formula  space group  case  theory  remark  highest-frequency Γ mode without LO–TO splitting [1/cm]
CdPbGeO4  Pmc21  on the lattice of CdSnGeO4  PBEsol  without LO-TO splitting  525